First-principles data

## the gas-phase protolysis InCp + CH3C(O)OH → In(CH3C(O)O) + CpH
ωB97X-D3(BJ) results
In–O internuclear separation for the new bond in the first-listed product: 2.32 Å
Mayer bond order (MBO) of the newly formed In–O bond in the first product: 0.74
Hirshfeld charge q(In) in the first product: 0.40 e
length of the new hydrogen–carbon bond in the second reaction product: 1.11 Å
Mayer bond order of the new H-C bond in the second product: 0.92